Calculated properties

Task: estimate the SevenNet-0 (machine-learned potential) result for ordered BeZn0.5Cd0.5Te2 [Pc].
Answer: bulk modulus B 47 GPa

Q: What does HSE06 give for Ag3As11 [Cm]?
A: The ρ is 5.392 g/cm^3, the average nearest-neighbor distance ⟨dNN⟩ is 2.469 Å, the a is 14.11 Å, the length of lattice vector b is 8.161 Å, the c is 7.057 Å and the angle between the a and c axes of the conventional cell is 119.5 degrees.

Q: What does GGA-PBEsol give for AlPd2LaMg [I-4m2]?
A: The bulk modulus B is 91 GPa.

Task: estimate the vdW-DF3-opt2 result for NaCdPS4 [I-4].
Answer: average volume per atom 26.2 Å³ per atom

Task: estimate the HSE06 result for La2Si2Te [R-3m] (cell parameters taken from La2Ge2Te).
Answer: theoretical bandgap 0.00 eV

Task: estimate the r²SCAN result for AgIr7 [P4/mmm] (-0.5% biaxial strain in the (110) plane).
Answer: strain perpendicular to the (110) plane 0.402 %

Task: estimate the r²SCAN result for Mo3Zr3C4 [C2].
Answer: resistivity ρ at 300 K 123.8 uOhm cm

Task: estimate the vdW-DF3-opt1 result for NiRhP [P4/nmm].
Answer: N(E) within ~0.2 eV of EF 0.137 states/eV per atom

Q: What does r2SCAN+rVV10 give for ordered ScIn0.5Ga0.5S3 [Pm]?
A: The average volume per atom is 23.6 Å³ per atom.

Task: estimate the GGA-PBEsol result for NaAsH2 [Cm].
Answer: theoretical bandgap 1.28 eV

Q: What does r²SCAN give for Bi4Te3O4 [Amm2] (remark: without LO-TO splitting)?
A: The highest-frequency Γ mode without LO–TO splitting is 371 cm-1.

Task: estimate the r2SCAN+rVV10 result for ordered MgS0.25Se0.75 [Amm2].
Answer: average volume per atom 25.0 Å³ per atom